According to PBEsol, hexagonal-diamond Ge (P63/mmc) (+3% shear strain between [0001] and [11-20]) has a lowest optical phonon at the zone centre (negative if imaginary) of 50.10 cm⁻¹.

According to PBEsol, cubic AlZn3 (Pm-3m, no. 221) (on the lattice of AlPd3) has a lowest optical phonon at the zone centre (negative if imaginary) of 118.3 cm⁻¹.

According to r²SCAN, tetragonal Rb2PI5 (I4mm, no. 107) has a lowest optical phonon at the zone centre (negative if imaginary) of 10.32 cm⁻¹.

According to PBEsol, monoclinic AlIn3SbAs3 (Pm, no. 6) has a lowest optical phonon at the zone centre (negative if imaginary) of 26.03 cm⁻¹.

According to PET-OMat-S (machine-learned potential), trigonal RbInGeBr6 (P312, no. 149) has a lowest optical phonon at the zone centre (negative if imaginary) of 18.59 cm⁻¹.

According to PBEsol, trigonal In3GaAl2N6 (P3m1, no. 156) (+2.4% biaxial strain in the (0001) plane, other dimensions held) has a lowest optical phonon at the zone centre (negative if imaginary) of 56.34 cm⁻¹.

According to EAM (force field), Co2NiAl (P4/mmm) (at 6 GPa) (remark: doubtful: it relaxed to a cell whose proportions differ from the given one's by over 8%) has a lowest optical phonon at the zone centre (negative if imaginary) of 194.8 cm⁻¹.

At the HISS level, MgHgS2 (Pmn21) shows a lowest optical phonon at the zone centre (negative if imaginary) of 24.48 cm⁻¹.